Simulation summary

compound; symmetry; theory; remark; energy of formation [eV per atom]; measured
Pb4P5N3; No. 146; HSE06; doubtful: it includes the strain energy of another functional's geometry; 0.32; -
Ag2CdSnSe3Te; Cm; N12; -; -0.26; -
TaTiMo5Pd; No. 71; optB88-vdW; doubtful: it includes the strain energy of another functional's geometry; -0.02; -
Mn2Fe5Ni3; No. 10; rev-vdW-DF2; doubtful: it includes the strain energy of another functional's geometry; -0.01; -
BaAgPSe4; I-4; SevenNet-0 (machine-learned potential); -; -0.69; -
In5AlAs3Sb3; No. 38; MACE-MPA-0 (machine-learned potential); -; 0.00; -
TlGeS3; No. 162; vdW-DF3-opt2; -; -0.28; -
Cu2InGaTe4; I-42m; PBEsol; -; -0.24; -
CuS; No. 12; PBEsol; -; -0.17; CuS (covellite, P63/mmc): formation enthalpy = -53.1 kJ/mol (298.15 K)
Mg2La2Sb2C; I4/mmm; MACE-MPA-0 (machine-learned potential); -; -0.67; -
YRhZn4; F-43m; RPA@r²SCAN; -; -0.51; -
RuCo2IrRh2Al6; No. 25; r2SCAN; -; -0.88; -
MgY2HfO6; No. 148; HSE06; -; -3.51; -
Ni4Cd3Al; I4/mmm; vdW-DF-cx; -; -0.11; -
orthorhombic perovskite CdTiO3; No. 62; r2SCAN; -; -2.55; CdTiO3 (phase not stated): formation enthalpy = -1231.8 kJ/mol (298 K)
C22H12S4; No. 2; vdW-DF2; -; -0.11; -
Ti5CrSn2O; Cm; HSE06; doubtful: it includes the strain energy of another functional's geometry; -0.69; -
Y4ZrN5; No. 87; r2SCAN; -; -1.98; -
Ca3Al2S5Se; No. 146; r2SCAN; -; -1.73; -
CaIr2Sn7; I4/mmm; PBEsol; -; -0.34; -
MgCoSn2; No. 63; revTPSS; doubtful: it includes the strain energy of another functional's geometry; -0.19; -
ScInGaAlS6; No. 146; SevenNet-0+D3(BJ) (machine-learned potential); -; -1.10; -
CrAg3Te4; Imm2; r2SCAN; -; -0.07; -
CsRb2I3Br6; C2/m; r2SCAN; -; -1.23; -